Computed values

## the aqueous oxidation of the Ga-As bond of GaCl2(H2O)-AsH2 (a cluster model of GaAs) by Br2, 3 further explicit waters, etchant at 1 mol/L, multistep oxidation
ωB97M-V/C-PCM//B3LYP-D4 results
remark: this method missed its lab check; includes the metal's uptake of water; the metal may hold too few waters
Gibbs free energy of the reactant complex relative to the separated reactants at 25 °C: 1.8 kJ/mol
Gibbs energy of the first transition state relative to the separated reactants (As-Br forms and Br-Br breaks, 25 °C): 2.7 kJ/mol
Gibbs energy of the first intermediate relative to the separated reactants (with the bond whole and no new group other than water on the metal after the oxidant has split, 25 °C): -95.9 kJ/mol
Gibbs energy of the second transition state relative to the separated reactants (As-O forms, As-Br breaks and H transfer, 25 °C): 2.1 kJ/mol
Gibbs energy of the second intermediate relative to the separated reactants (with the bond whole and no new group other than water on the metal after the oxidant has split, 25 °C): -88.3 kJ/mol
Gibbs energy of the third intermediate relative to the separated reactants (with the bond whole and no new group other than water on the metal after the oxidant has split, 25 °C): -115.9 kJ/mol

## reaction TiCpCl3* + H* → TiCpCl2* + HCl* on Al-terminated γ-TiAl(110)
rev-vdW-DF2 results
remark: this method missed its lab check; probably too high; only an estimate, as no saddle converged; the top lies below the separated reactants or products
activation barrier with respect to the separately adsorbed reactants: 0.78 eV